First-principles data

r2SCAN+rVV10 run on melt-quenched amorphous As20Ge41Sn8Te31 (remark: a learned potential made the glass) finished: density = 5.49 g/cm³
r2SCAN+rVV10 run on melt-quenched amorphous Ge7Sb23Se46Te24 (remark: a learned potential made the glass) finished: density = 5.233 g/cm³, Young's modulus = 19.227 GPa, mean coordination = 2.487, mean bond length = 2.632 Å, formation energy = -0.105 eV/atom